Calculated properties

compound, symmetry, theory, ε′(633 nm), imaginary part of the dielectric constant at a wavelength of 633 nm
CaAuAl, P4/nmm, r2SCAN, 3.2, 15
La4RuIn, F-43m, r2SCAN, -3.5, 24
Zr2Ni6Zn, P-3m1, r2SCAN, -4.6, 26
La2RuIrGe4, Amm2, r2SCAN, -1.4, 13
LaRhGa2, Cmcm, r2SCAN, -0.56, 21
ScMgAu4, C2/m, r2SCAN, -4.2, 16
SrAgZnGa2, I-4m2, r2SCAN, -4.4, 17
La4PtAgAu2, R-3m, r2SCAN, -5.3, 15
Cu5Zn, Cmmm, r2SCAN, -13, 4.0
BaHf4S8, R-3m, r2SCAN+rVV10, 4.6, 0.17
Ce2TiReN6, P21/c, r2SCAN, 8.0, 18
La2Pt4Ge3Bi, P-4m2, r2SCAN, -2.7, 13
CuAu, Pm-3m, r2SCAN, -12, 6.2
ErAgGe, P-62m, r2SCAN, 8.0, 19
Ba2RhZnN, P21/m, r2SCAN+rVV10, 1.7, 11
SrCa2Au6, Immm, r2SCAN, -0.98, 14
La2MgCoSb, P4/mmm, r2SCAN+rVV10, 7.3, 12
Sc2RuIrGa4, Amm2, r2SCAN, -1.9, 14
Zr2NbGa, P4/mmm, r2SCAN, -1.9, 24
BaPdIn, Pbcm, r2SCAN, -7.8, 17
Y2AgGa8, P4/mmm, r2SCAN, -13, 33
Ca2Ni3RuGe4, P-4m2, r2SCAN, -7.0, 16
Zr2RhZn, Amm2, r2SCAN, -4.3, 22
SrIrIn3, Imma, r2SCAN, 4.0, 21
Ti2Ni9Sb, P4/mmm, r2SCAN, -2.1, 37
Sc2MgTiO, P4/mmm, r2SCAN, 0.53, 15
ThFe2Si2, I4/mmm, r2SCAN, 1.9, 18
Sc2PdGa2, C2/m, r2SCAN, -3.4, 14
Ba2Au2Zn15, R-3m, r2SCAN, -13, 26
Ca2Pd5InGe2, P4/mbm, r2SCAN, -8.7, 13
Ti3MoZn2, P4/mmm, r2SCAN, 6.0, 23
SrPd3Bi2, C2/m, r2SCAN, -1.5, 13